Simulation summary

InAl4AsSb4 (Imm2) by r²SCANh => calculated VBM–CBM gap 1.8 eV
Mo₃TaSe₇Te (Cm, monoclinic) by rVV10 (remark: doubtful: it relaxed to a cell whose proportions differ from the given one's by over 8%) => density of states within about 0.4 eV of the Fermi energy 0.400 states/eV per atom
InAl₄LiS₄Se₄ (P4̄2m, tetragonal) by hybrid DFT (HSE06) => calculated VBM–CBM gap 3.0 eV
Zn₂PbSrO₂S₂ (P3m1, trigonal), nanosheet, thickness 1 layer by r²SCAN+rVV10 (remark: doubtful) => ionization potential 7.2 eV